rutile hafnium oxide, point defect V(Hf)^×, 24-site supercell
functional: DFT-PBE
total magnetic moment per cell: 3.992 Bohr magnetons
maximum site-projected spin moment: 0.568 Bohr magnetons

lithium chloride (Immm), point defect S(Cl), doped at 1 in 27, biaxially strained by +1.5% in the (110) plane
functional: DFT-PBEsol
total magnetic moment per cell: 1 Bohr magnetons
maximum site-projected spin moment: 0.398 Bohr magnetons

silica (P6_322), point defect Cu(i)^×, 36-site supercell
functional: DFT-r2SCAN
total magnetic moment per cell: 1 Bohr magnetons
maximum site-projected spin moment: 0.411 Bohr magnetons

Li2ReCl6, neutral Re-on-Li antisite in a sheet, 36-atom cell
functional: DFT-PBE
total magnetic moment per cell: 12 Bohr magnetons
maximum site-projected spin moment: 2.203 Bohr magnetons